Calculated properties

Crystal & Space group & Method & Magnetization M [μB/atom] \\
\hline
tetragonal Ba$_3$Ta$_4$TcO$_{15}$ & P4/mbm & r2SCAN meta-GGA & 0.00 \\
rhombohedral TaMn$_2$Fe$_6$ & R-3 & r2SCAN meta-GGA & 2.33 \\
hexagonal Y$_4$As$_2$Se$_3$ & P6$_3$/mmc & r2SCAN+rVV10 & 0.00 \\
monoclinic zirconium titanate & C2/m & r2SCAN meta-GGA & 0.00 \\